Calculations on KTl2ReCl8 (P2/m) with r²SCAN+rVV10 yield a site moments (Tl) of -0.04 μB and a site moments (Re) of 1.41 μB.
Calculations on LiUCl4 (I41/a) with r²SCAN+U yield a site moments (U) of 2.75 μB.
Calculations on Eu(SH)I (P63mc) with r²SCAN+rVV10 yield a site moments (Eu) of 6.86 μB.
With r²SCAN+U+rVV10, we obtain for TlPbVCl6 (P312) a site moments (V) of 1.76 μB.
With DFT (r2SCAN), we obtain for Sc4GaSnO (Cmcm) a site moments (Ga) of -0.03 μB and a site moments (Sn) of -0.03 μB.
Calculations on Cs4CeY3S8 (R-3m) with r²SCAN+rVV10 yield a site moments (Ce) of 0.99 μB.
With r²SCAN+U+rVV10, we obtain for K5V3Br12 (P-62m) a site moments (V) of 2.37 μB.
With DFT (r2SCAN), we obtain for Zr6FeSi2 (P-62m) a site moments (Fe) of 1.97 μB.
Calculations on Ba5Sr (Cmmm) with DFT (r2SCAN) yield a site moments (Sr) of -0.04 μB.
With DFT (r2SCAN), we obtain for VFe14Si (Cmmm) a site moments (V) of -1.67 μB and a site moments (Si) of -0.09 μB.
Calculations on AgMoF6 (P-1) with r²SCAN+U yield a site moments (Mo) of 0.54 μB.
With r²SCAN+U, we obtain for CrTiMoO6 (P42nm) a site moments (Cr) of 2.41 μB, a site moments (Ti) of 0.06 μB and a site moments (Mo) of 0.63 μB.
Calculations on Sr2FeSnO6 (P4/mmm) with r²SCAN+U yield a site moments (Fe) of 3.56 μB.
With DFT (r2SCAN), we obtain for K2CmF7 (C2/c) a site moments (Cm) of 5.12 μB.
With DFT (r2SCAN), we obtain for CeBeH5 (Imm2) a site moments (Ce) of 0.91 μB.
With DFT (r2SCAN), we obtain for YWMnSi2 (I-4m2) a site moments (Y) of -0.11 μB, a site moments (W) of -0.17 μB, a site moments (Mn) of 3.11 μB and a site moments (Si) of -0.04 μB.
With r²SCAN+rVV10, we obtain for Cs3AcU2Te6 (C2/m) a site moments (U) of 2.84 μB.
With DFT (r2SCAN), we obtain for MnPt5 (Cmmm) a site moments (Mn) of 4.09 μB.
Calculations on Hf2VIn (P4/mmm) with DFT (r2SCAN) yield a site moments (Hf) of -0.08 μB and a site moments (V) of 1.81 μB.
With DFT (r2SCAN), we obtain for W2CrIr9 (P4/mmm) a site moments (W) of 0.14 μB and a site moments (Cr) of 2.87 μB.
With DFT (r2SCAN), we obtain for Cr2Pt5Al (Pbam) a site moments (Cr) of 3.24 μB and a site moments (Al) of -0.04 μB.
With DFT (r2SCAN), we obtain for WZn6 (Fm-3m) a site moments (W) of 0.13 μB.
With r²SCAN+U+rVV10, we obtain for MnPaCl6 (P-31m) a site moments (Mn) of 4.48 μB, a site moments (Pa) of -0.89 μB and a site moments (Cl) of 0.04 μB.
Calculations on CaMnFeF6 (P42nm) with r²SCAN+U yield a site moments (Mn) of 4.25 μB and a site moments (Fe) of -3.48 μB.
Calculations on RbTl2NpCl8 (P2/m) with r²SCAN+rVV10 yield a site moments (Tl) of -0.11 μB and a site moments (Np) of 2.77 μB.
Calculations on RbCr2Cl6 (P-31m) with r²SCAN+U+rVV10 yield a site moments (Cr) of 3.14 μB.
With r²SCAN+rVV10, we obtain for C12H16Cl2N4Ni (P21/c) a site moments (Ni) of 1.58 μB and a site moments (Cl) of 0.05 μB.
Calculations on Na3CdIn2O6 (C2/m) with DFT (r2SCAN) yield a site moments (Cd) of 0.11 μB.
Calculations on ScZr2Rh (P4mm) with DFT (r2SCAN) yield a site moments (Sc) of 0.22 μB and a site moments (Rh) of 0.04 μB.
With DFT (r2SCAN), we obtain for SrCrTcO6 (P312) a site moments (Cr) of 2.03 μB and a site moments (Tc) of 0.43 μB.
With r²SCAN+rVV10, we obtain for RbUSeS (R3m) a site moments (U) of 2.58 μB and a site moments (Se) of -0.04 μB.
With r²SCAN+U, we obtain for CuTi3Sn2(PO4)6 (P1) a site moments (Cu) of 0.73 μB.